With GGA-PBEsol, we obtain for an Al atom occupying a Co lattice site in Fe6CoPt (space group Pmmm, No. 47) (sublattice concentration 1/4) a ΔE_sub of -0.44 eV.
With N12, we obtain for a Li atom occupying a Mg lattice site in Mg2LaPt (space group Cmcm, No. 63) (sublattice concentration 1/12) a ΔE_sub of 0.46 eV.
With LDA, we obtain for a Sn atom occupying a Tl lattice site in Cu2TlInS4 (space group I-4, No. 82) (sublattice concentration 1/4) (remark: doubtful: it includes the strain energy of another functional's geometry) a ΔE_sub of -0.02 eV.
With GGA-PBEsol, we obtain for P substituting for C in Hf4TiC2N3 (space group Immm) (1 in 6) a ΔE_sub of 1.63 eV.
With HSE, we obtain for an Au atom occupying a Rh lattice site in TiRh3 (space group P63/mmc, No. 194) (sublattice concentration 1/18) (remark: doubtful: it includes the strain energy of another functional's geometry) a ΔE_sub of 0.72 eV.
With SevenNet-l3i5 (machine-learned potential), we obtain for a Ge atom occupying a Bi lattice site (4-fold site) in Ba2Pd4SbBi3 (space group C222, No. 21) (sublattice concentration 1/9) a ΔE_sub of -0.14 eV.
Calculations on a Ti atom occupying a Mn lattice site in MnFeIr2Co2Ga2 (space group P-4m2, No. 115) (sublattice concentration 1/4) with r²SCAN yield a ΔE_sub of -1.38 eV.
Calculations on an In atom occupying a Sb lattice site (8-fold site) in UAuSb2 (space group P4/nmm, No. 129) (sublattice concentration 1/16) with r²SCAN (remark: doubtful: it includes the strain energy of another functional's geometry) yield a ΔE_sub of -0.06 eV.
Calculations on an Y atom occupying a Hf lattice site in tetragonal perovskite SrHfO3 (sublattice concentration 1/6) with HSE (remark: doubtful: it includes the strain energy of another functional's geometry) yield a ΔE_sub of 4.18 eV.
With rev-vdW-DF2, we obtain for a Se atom occupying a Te lattice site (next to 2 Bi, 3 In and 1 Sb) in In2BiSbTe4 (space group P2/m, No. 10) (sublattice concentration 1/16) (remark: doubtful: it includes the strain energy of another functional's geometry) a ΔE_sub of -0.20 eV.
Calculations on Hf substituting for Nb in NbCu2 (space group P6/mmm) (1 in 12) with rMS-RPBEl (remark: doubtful: it includes the strain energy of another functional's geometry) yield a ΔE_sub of -0.57 eV.
Calculations on a Fe atom occupying a Ni lattice site in Ti2NiB2 (space group P4/mbm, No. 127) (sublattice concentration 1/8) with MACE-MPA-0 (machine-learned potential) yield a ΔE_sub of -0.10 eV.